First-principles data

r2SCAN+rVV10 predicts that Bi₃Li₂KSe₆ (C2/m) has a calculated electronic band gap of 1.36 eV. r2SCAN+rVV10 gives Mo₂ZrO₈ (P3̄1c) a Pugh's ductility index (B/G) of 1.92, a speed of sound (longitudinal) of 3.81 km s⁻¹, a transverse acoustic velocity of 2.11 km s⁻¹, an average acoustic velocity of 2.35 km s⁻¹, a Debye temperature (ΘD) of 282 K and a minimum lattice thermal conductivity of 0.73 W m-1 K-1. r2SCAN+rVV10 predicts that Ba₃Te (R3̄m) has a 5p-projected electron count per Ba site in the occupied bands of 6.0, a mean energy of the filled barium 5p states measured from the Fermi level of -14.74 eV, a 5s-projected electron count per Te site in the occupied bands of 1.9, a mean energy of the filled tellurium 5s states measured from the Fermi level of -11.38 eV, a 5p-projected electron count per Te site in the occupied bands of 5.4 and a mean energy of the filled tellurium 5p states measured from the Fermi level of -3.15 eV. DFT-r2SCAN predicts that tetragonal VEuO₄ (I4₁/amd) has a hole effective mass in the ab plane of 6.2 m₀ and a m*h,∥c of 7.3 m₀.